sodium tantalate (R-3c, no. 167), (01-15) facet | r2SCAN meta-GGA | surface energy σ: 1.24 J m⁻²
cyanogen (Pbca, no. 61), (012) facet | r2SCAN meta-GGA | surface energy σ: 0.05 J m⁻²
CsKTiO3 (C2/c, no. 15), (10-1) facet | r2SCAN meta-GGA | surface energy σ: 0.37 J m⁻²
Mn3Fe13 (Amm2), (031) surface | r2SCAN meta-GGA | surface energy σ: 2.43 J m⁻²